First-principles data

HfI4 adsorbed on amorphous SiO2 with 4.1 Si-CH3 per nm², coverage 0.69 per nm², reacted: split into HfI3 (on O) and I (on Si), 1 Hf-I bond opened by ωB97M-V//r²SCAN+rVV10 (remark: not checked against measurements; one small patch, and a learned potential made the glass; other products may be lower) => reactive chemisorption energy, gas-phase reference (negative = exothermic) -1.35 eV
HI adsorbed on the bare (111) facet of Ir, coverage 0.98 per nm², reacted: split into I (on Ir) and H (on Ir), 1 I-H bond opened by vdW-DF2 (remark: the same calculation in r2SCAN+rVV10 missed its lab check; other products may be lower) => reactive chemisorption energy, gas-phase reference (negative = exothermic) -1.72 eV
(benzene)(1,3-cyclohexadiene)ruthenium adsorbed on bare RuO2(110), coverage 0.85 per nm², reacted: 1 of its C on 1 O, rearranged, and in the adsorbate 1 C-H bond opened and 1 Ru-H bond formed by vdW-DF2 (remark: the same calculation in r2SCAN+rVV10 missed its lab check; other products may be lower) => reactive chemisorption energy, gas-phase reference (negative = exothermic) -1.69 eV
CF2 adsorbed on bare Ti(0001), coverage 0.84 per nm², reacted: split into C (on Ti) and 2 × F (on Ti), 2 C-F bonds opened by vdW-DF2 (remark: the same calculation in r2SCAN+rVV10 missed its lab check; other products may be lower) => reactive chemisorption energy, gas-phase reference (negative = exothermic) -9.43 eV
CF2 on Ge(100)(2×1) with a single OH and a single H on each dimer, the OH groups aligned on one side of the row, coverage 0.78 per nm², reacted: CHOF2 (with OH from the surface, on Ge) by HSE06-D3//r²SCAN+rVV10 (remark: not checked against measurements; other products may be lower) => reactive chemisorption energy, gas-phase reference (negative = exothermic) -2.66 eV
BCl3 on fluorinated wurtzite ZnO(10-10), surface F density 11.9 × 10¹⁴ cm⁻², coverage 0.75 per nm², reacted: split into BCl2 (on O) and Cl (on Zn), 1 B-Cl bond opened by r²SCAN+rVV10 (remark: not checked against measurements; the surface is metastable, as it has a lower form; other products may be lower) => reactive chemisorption energy, gas-phase reference (negative = exothermic) -2.02 eV
WCl6 adsorbed on bare RuAl(110), coverage 1.00 per nm², reacted: split into WCl4 (on Al and Ru) and 2 × Cl (on Al and Ru), 2 W-Cl bonds opened by vdW-DF2 (remark: the same calculation in r2SCAN+rVV10 missed its lab check; other products may be lower) => reactive chemisorption energy, gas-phase reference (negative = exothermic) -4.16 eV
Si2Cl6 adsorbed on amorphous HfO2 with 6.7 OH per nm², coverage 0.84 per nm², reacted: split into Si2Cl5 (on O) and Cl (unbound), 1 Si-Cl bond opened by rev-vdW-DF2//r²SCAN+rVV10 (remark: not checked against measurements; one small patch, and a learned potential made the glass; other products may be lower) => reactive chemisorption energy, gas-phase reference (negative = exothermic) -1.93 eV